* MgSnS₂ (space group Pmmm): LDA (remark: doubtful: it includes the strain energy of another functional's geometry) ΔHf -0.93 eV/atom